First-principles data

r2SCAN meta-GGA gives a Zn atom (bonded to 3 O; 3.51 Å from the defect) at an O vacancy (charge 0; the missing O was bonded to 2 Ga and 1 Zn; nearest metals Ga at 1.6 Å, Ga at 1.7 Å, Zn at 2.6 Å, Ga at 3.3 Å and Zn at 3.5 Å) in low-density amorphous InGaZnO4 (5.24 g/cm³) (remark: such values missed their lab check; a learned potential made the glass) a ⁶⁷Zn quadrupole coupling constant (C_Q) of 53.5 MHz and an asymmetry parameter of the nuclear quadrupole interaction of 0.23.